At the r2SCAN+D3(BJ) level, NbWS<sub>4</sub> (space group Cm, monoclinic) (uniaxially strained by -4.5% along [010], zero transverse strain) shows an average distance from each atom to its closest neighbor of 2.405 Å, a minimum first-shell distance around S of 2.394 Å and a longest center-to-vertex distance in the S coordination polyhedron of 2.470 Å.

According to r2SCAN, Sn<sub>2</sub>ZrSiO<sub>6</sub> (space group Amm2, orthorhombic) (in the Ge<sub>2</sub>ZrSiO<sub>6</sub> lattice) has an average distance from each atom to its closest neighbor of 1.868 Å and a mean distance d<sub>avg</sub> of the 5 nearest atoms from the Sn site of 2.363 Å.

At the r2SCAN level, KMgSb (space group P4/nmm, tetragonal) (in the KMgBi lattice) shows an average distance from each atom to its closest neighbor of 3.196 Å and a mean distance d<sub>avg</sub> of the 4 nearest atoms from the Sb site of 2.947 Å.

According to PBE, GaAl2P2As (space group Cm) (+3% biaxial strain in the (001) plane, other dimensions held) has an average distance from each atom to its closest neighbor of 2.440 Å, a minimum first-shell distance around Ga of 2.419 Å and a longest center-to-vertex distance in the Ga coordination polyhedron of 2.518 Å.

At the r2SCAN level, ZrTiPd2Si4 (space group Pm) (+2% biaxial strain in the (100) plane, other dimensions held) shows an average distance from each atom to its closest neighbor of 2.471 Å, a minimum first-shell distance around Ti of 2.593 Å and a longest center-to-vertex distance in the Ti coordination polyhedron of 2.767 Å.

According to PBEsol, a nanosheet of SnTe (+1.5% in-plane uniaxial strain perpendicular to the shortest lattice vector) has an average distance from each atom to its closest neighbor of 2.883 Å, a thickness excluding van der Waals radii of 3.127 Å, a minimum first-shell distance around Sn of 2.883 Å, a longest center-to-vertex distance in the Sn coordination polyhedron of 3.185 Å and an in-plane lateral strain of -0.828 %.

At the PBE level, InAlO3 (space group R3c) (on the lattice of ScAlO3) shows an average distance from each atom to its closest neighbor of 1.923 Å and a mean distance d<sub>avg</sub> of the 6 nearest atoms from the In site of 2.196 Å.

At the PBEsol level, BaCaTi<sub>2</sub>O<sub>6</sub> (space group Fm-3m, cubic) (+2.4% biaxial (001) strain at constant perpendicular cell length) shows an average distance from each atom to its closest neighbor of 2.148 Å, a minimum first-shell distance around Ba of 2.805 Å and a longest center-to-vertex distance in the Ba coordination polyhedron of 2.838 Å.

At the PBEsol level, a nanosheet of ZrTe<sub>2</sub> (ε = +1% along the shortest lattice translation, zero transverse strain) shows an average distance from each atom to its closest neighbor of 2.877 Å, a thickness excluding van der Waals radii of 3.613 Å, a minimum first-shell distance around Te of 2.877 Å and a longest center-to-vertex distance in the Te coordination polyhedron of 2.882 Å.

At the PBE level, CdHgSe<sub>2</sub> (space group P3m1, trigonal) (uniaxially strained by +1.5% along [1-100], zero transverse strain) shows an average distance from each atom to its closest neighbor of 2.710 Å, a minimum first-shell distance around Se of 2.704 Å and a longest center-to-vertex distance in the Se coordination polyhedron of 2.730 Å.

At the PBE level, Ti<sub>3</sub>C<sub>2</sub> (space group R3m, rhombohedral) (+3% biaxial (0001) strain at constant perpendicular cell length) shows an average distance from each atom to its closest neighbor of 2.129 Å, a minimum first-shell distance around Ti of 2.088 Å and a longest center-to-vertex distance in the Ti coordination polyhedron of 2.261 Å.

At the r2SCAN level, TiW<sub>3</sub> (space group C2/m, monoclinic) (uniaxially strained by +2% along [010], zero transverse strain) shows an average distance from each atom to its closest neighbor of 2.721 Å, a minimum first-shell distance around W of 2.694 Å and a longest center-to-vertex distance in the W coordination polyhedron of 3.197 Å.

According to PBE, KRbCu<sub>2</sub>O<sub>3</sub> (space group R-3m, rhombohedral) (in the KRbSn<sub>2</sub>O<sub>3</sub> lattice) has an average distance from each atom to its closest neighbor of 2.161 Å and a mean distance d<sub>avg</sub> of the 3 nearest atoms from the Cu site of 1.825 Å.

At the r2SCAN level, BaSi6N8 (space group Imm2) (+5.4% shear strain between [001] and [010]) shows an average distance from each atom to its closest neighbor of 1.784 Å, a minimum first-shell distance around Si of 1.667 Å and a longest center-to-vertex distance in the Si coordination polyhedron of 1.767 Å.

According to PBEsol, Sr<sub>2</sub>BiTaO<sub>6</sub> (space group Amm2, orthorhombic) (shear strain of +4.5% between the [001] and [100] directions) has an average distance from each atom to its closest neighbor of 2.085 Å, a minimum first-shell distance around Bi of 2.210 Å and a longest center-to-vertex distance in the Bi coordination polyhedron of 2.412 Å.

At the PBE level, TaVMoSi<sub>6</sub> (space group P2, monoclinic) (+2.4% biaxial (001) strain at constant perpendicular cell length) shows an average distance from each atom to its closest neighbor of 2.578 Å, a minimum first-shell distance around Si of 2.556 Å and a longest center-to-vertex distance in the Si coordination polyhedron of 3.338 Å.